Simulation summary

DFT (r2SCAN) run on amorphous multicomponent oxide with In, Ga and Zn cations in a mole ratio of 3:1:1, O atom (bonded to 1 In, 1 Ga and 1 Zn; 3.25 Å from the defect) at interstitial H (charge +1; as a hydroxyl; nearest metals Zn at 2.4 Å, Zn at 2.4 Å, In at 2.6 Å, Zn at 2.8 Å and Zn at 2.9 Å) (remark: such values missed their lab check; a learned potential made the glass) finished: oxygen-17 quadrupolar coupling C_Q = 4.31 MHz, η (EFG) = 0.81
LAK on r²SCAN geometries run on amorphous multicomponent oxide with In, Ga and Zn cations in a mole ratio of 3:1:2, O atom (bonded to 3 In and 1 Zn at 1.92 to 2.28 Å), defect-free quenched configuration #1 (remark: such values missed their lab check; a learned potential made the glass) finished: oxygen-17 quadrupolar coupling C_Q = -1.63 MHz
LAK on r²SCAN geometries run on amorphous multicomponent oxide with In, Ga and Zn cations in a mole ratio of 1:3:6, O atom (bonded to 2 Ga and 2 Zn; 2.79 Å from the defect) at interstitial H (charge -1; as H on metal; nearest metals Zn at 1.6 Å, Ga at 2.4 Å, Zn at 2.8 Å, Zn at 2.9 Å and Zn at 3.0 Å) (remark: such values missed their lab check; a learned potential made the glass; usually not the lowest form at this charge) finished: oxygen-17 quadrupolar coupling C_Q = -2.51 MHz
LAK on r²SCAN geometries run on InGaZnO4 with an amorphous structure, O atom (bonded to 2 Ga and 1 Zn; 3.11 Å from the defect) at an O vacancy (charge +2; the missing O was bonded to 1 In, 1 Ga and 1 Zn; nearest metals Zn at 2.0 Å, Ga at 2.3 Å, In at 2.5 Å, Ga at 3.1 Å and Ga at 3.3 Å) (remark: such values missed their lab check; a learned potential made the glass) finished: oxygen-17 quadrupolar coupling C_Q = 5.36 MHz